Compound; Symmetry; System; Functional; Remark; Result; expt.
pyrochlore Y2Ge2O7; -; -; r2SCAN, of the electrons alone, at long wavelengths; -; "refraction index 2.020; birefringence 0.000"; Y2Ge2O7 (P41212): refractive index = 1.84
Cu13Ge2; P-1; -; r2SCAN; -; cell volume per atom 11.9 A^3/atom; -
AlSiP3; Pnma; (001) surface; r2SCAN; -; surface energy γ 0.75 J m⁻²; -
Al3FeMn2; P4/mmm; -; r2SCAN; -; ΔE_f -0.28 eV/atom; -
TaBaRbS4; Pnma; gap: HSE06, wavelength: 589, thickness: 500; r2SCAN with independent particles and HSE06's gap, at 589 nm; -; "real part of the refractive index at 589 nm (provided the direct gap exceeds the photon energy) 2.28; birefringence Δn at 589 nm for a photon energy below the direct gap 0.035"; -
ZrMg4N4; P-1; -; HSE06; -; ΔE_f -0.98 eV/atom; -
Bi2CaTe4; R-3m; -; r2SCAN+rVV10; -; cell volume per atom 34.4 A^3/atom; -
Zr3Ru3Ge2B; P-62m; -; r2SCAN; -; calculated band gap 0.00 eV; -
BeZnSi2N4 (230); Pc; -; r2SCAN; may be polar; surface energy γ 2.51 J m⁻²; -
Ni4ScP3 (001); Amm2; -; the study of adsorption in HSE06+D4 (starting from r2SCAN's structures); -; "energy of adsorption of hydrogen from D4-corrected HSE06 -0.71 eV; HSE06-D4 adsorption energy of CO -1.50 eV; E_ads(H) − E_ads(CO) (HSE06+D4) 0.79 eV"; -
Ti2Ba3O7; Fmm2; -; r2SCAN; -; "hole self-trapping energy 0.47 eV; depth of the hole polaron level 1.36 eV"; -
Cu3Mg2Y3; Cmcm; -; r2SCAN; -; cell volume per atom 21.7 A^3/atom; -